First-principles data

| formula | symmetry | method | volume per atom [Å³ per atom] |
|---|---|---|---|
| Sr2IrZn | R3m, no. 160 | r2SCAN | 33 |